Simulation summary

## amorphous Al2O3 with 7.2 F per nm², F atom (in CF; bonded to C) of reacted CF2 (split into CF (on Al and O) and F (on Al)), coverage 0.90 per nm²
r²SCAN+rVV10 results
remark: one small patch, and a learned potential made the glass; the surface is metastable, as it has a lower form; other products may be lower
F-C bond distance: 1.32 Å
z − z(top heavy atom of the adsorbate-free surface): -0.4 Å

## fluorinated bixbyite-type Y2O3(111) with 3.1 F atoms/nm² in bridge sites, F atom (in C5HF6O2; bonded to C; 1.6 Å above the adsorbate-free surface's top heavy atom; one of 2 alike) of reacted hexafluoroacetylacetone (enol) (split into C5HF6O2 (on Y) and H (on O)), coverage 0.52 per nm²
r²SCAN+rVV10 results
remark: other products may be lower
F-C bond distance: 1.33 Å

## 4H-silicon carbide, complex formed by a beryllium substitutional on silicon and the fluorine interstitial, 4H polytype, charge -1, C1 symmetry
PBEsol at r²SCAN's lattice results
F-C bond distance at the defect site: 1.447 Å
Be-F bond distance at the defect site: 1.553 Å

## bare monoclinic HfO2(001), F atom (bonded to C, and to Hf of the surface; one of 2 alike) of intact adsorbed CHF3, coverage 0.95 per nm²
r²SCAN+rVV10 results
remark: the surface is metastable, as it has a lower form; a bond of the surface opens
F-C bond distance: 1.35 Å
adsorbate–surface F–Hf bond length: 2.60 Å
z − z(top heavy atom of the adsorbate-free surface): 1.2 Å